compound  space group  theory  result
C8H6AgNO2  P21/c  r²SCAN+rVV10 shifted to the HSE06 gap  refractive index at 589 nm at 4° to the c axis 1.67; principal refractive index at 589 nm (axis close to the bc-plane normal) 1.96; RI at 589 nm (along b) 2.28
Ba3Sn2  P43212  r2SCAN  formation energy -0.80 eV/atom
PaOS  P4/nmm  HSE06  calculated direct gap Eg^dir 1.01 eV
Ca2PdIn6  P-3m1  r2SCAN  NN Pd–In separation 2.75 angstrom; NN Ca–In separation 3.36 angstrom
K2SeCl4  I4/mmm  r²SCAN+rVV10 shifted to the HSE06 gap  refractive index at 589 nm (E ⊥ c) 2.09; refractive index at 589 nm for light polarized along c 1.60
Sr3LaPd4  P4/mmm  r2SCAN  spectral width of the hyperbolic regime 0.00 eV; average interband contribution to Im(ε) in the 800–2500 nm range 24
ScHf2Zr  Imm2  r2SCAN  second-order elastic constant C11 174 GPa; second-order elastic constant C12 55.3 GPa; second-order elastic constant C13 49.7 GPa; second-order elastic constant C22 170 GPa; second-order elastic constant C23 52.3 GPa; second-order elastic constant C33 174 GPa
LaIrH6  R-3m  r²SCAN+SOC  Eg (r2SCAN+SOC) 2.28 eV